Calculated properties

LC-ωPBE-D3(BJ)/SMD//B3LYP-D4 gives H3PO4-assisted aqueous hydrolysis of the B-N bond in the boron nitride cluster model B(NH2)(OH)-NHB(NH2)2 (3 additional explicit water molecules, 1 M etchant, associative mechanism) (remark: this method missed its lab check) a Gibbs energy of the reactant complex relative to the separated reactants (25 °C) of 6.6 kJ/mol, a Gibbs energy of the first intermediate relative to the separated reactants (adduct, 25 °C) of -9.2 kJ/mol, a Gibbs energy of the second intermediate relative to the separated reactants (adduct, 25 °C) of -23.0 kJ/mol, a Gibbs energy of the third transition state relative to the separated reactants (H transfer, 25 °C) of -12.2 kJ/mol, a Gibbs energy of the third intermediate relative to the separated reactants (adduct, 25 °C) of -42.8 kJ/mol and a Gibbs energy of the fourth transition state relative to the separated reactants (B-N breaks, 25 °C) of -0.9 kJ/mol.

CCSD(T)//ωB97X-D3(BJ) predicts that the gas-phase dissociative ionization e⁻ + GeMe2(OMe)2 → GeMe2(OMe)⁺ + OCH3 + 2 e⁻ (remark: not checked against measurements) has a thermochemical threshold energy at 0 K of 10.51 eV.

rev-vdW-DF2 gives Ru(chd) adsorbed on Ru(10-15) precovered with 11.8 O per nm² (1.35 nm² cell, chd: 1,3-cyclohexadiene) (remark: the layer rearranges into a higher form than its reference, and a lower one may exist; the search may have missed a lower arrangement of the layer) a shortest bond from adsorbate Ru to surface Ru of 2.57 Å, a longest Ru-C bond length within the adsorbate of 2.28 Å and a longest C-C bond length within the adsorbate of 1.54 Å.

detailed balance with unit sticking on r2SCAN+rVV10//rev-vdW-DF2 predicts that surface-bound AlH(CH3)Cl on aluminum-terminated NiAl(100) (remark: the same calculation in rev-vdW-DF2 missed its lab check on binding energies) has a log10 of the desorption rate constant in s⁻¹ (200 °C) of -11.3, a log10 of the desorption rate constant in s⁻¹ (300 °C) of -6.3 and a log10 of the desorption rate constant in s⁻¹ (400 °C) of -2.9.

PBEsol ΔSCF on r2SCAN+rVV10 geometries predicts that a surface O atom (bonded to Ga, and to Si of the adsorbate; 0.5 Å above the adsorbate-free surface's top heavy atom) beside reacted SiH2I2 (split into SiH2 (on O) and 2 × I (on Ga)) on bare (010) β-Ga2O3 (adsorbed at an areal density of 0.73/nm²) (remark: its lab check passed, but had no case like this; the surface is metastable, as it has a lower form; other products may be lower) has a core-level O 1s binding energy (from the vacuum level of the adsorbate-free surface, calibrated to one measured line) of 537.33 eV and a core-level O 1s binding-energy shift (relative to the substrate's own line) of 0.91 eV.

HSE06 predicts that Sr incorporated on the Ga sublattice in wurtzite GaN [P63mc, No. 186] (charge +1, spin 1, about Cs symmetry, nucleus: Sr with 5 N at 2.30 to 3.00 Å, part of the defect, 2.34 Å from the atom with the most spin) (remark: the sign means little, as η is near 1) has a quadrupole coupling eQVzz/h of ⁸⁷Sr of 59.0 MHz and a field-gradient asymmetry η of 1.

r2SCAN + harmonic transition-state theory predicts that C migration by the interstitial mechanism in IrO2 [P42/mnm] (at rest C takes a site of O and pushes that atom out, in the slowest direction, within the (001) plane) (remark: not checked against measurements; most of the impurity would be trapped at vacancies, so a measured diffusivity would be lower) has a log10 of the diffusivity in m²/s (100 °C) of -30.8, a log10 of the diffusivity in m²/s (400 °C) of -20.1, a log10 of the diffusivity in m²/s (800 °C) of -15.2, an activation energy of diffusion (Arrhenius slope at 400 °C) of 1.76 eV and a log10 of the diffusion prefactor D0 in m²/s (400 °C) of -6.9.

HSE06-D3(BJ)//r2SCAN+rVV10 predicts that the reaction C3H7* → H* + C3H6(g) (β-hydride elimination; the group's β H atom goes to a surface Ge atom that is two bonds from its site) at the two atoms of one dimer (Ge-C3H7 and Ge-H) on otherwise adsorbate-free Si(001)(2×1) whose topmost atomic layer is Ge (simulation cell of area 2.36 nm²) (remark: not checked against measurements; a spin crossing wasn't calculated; a state with two lone dangling bonds may have a lower, spin-polarized form) has an activation barrier of 1.76 eV, a reverse barrier (from the adsorbed products) of 0.57 eV and an overall barrier (largest rise from any state to a later one, desorption included) of 2.02 eV.